DFT results

At the r2SCAN meta-GGA level, a Fe interstitial in ceria (CeO<sub>2</sub>) (remark: a lower state may be missing) shows a local moment on the Fe atom (charge +2, in its PAW sphere) of 3.53 μB and a local moment on the Fe atom (charge +1, in its PAW sphere) of 3.10 μB.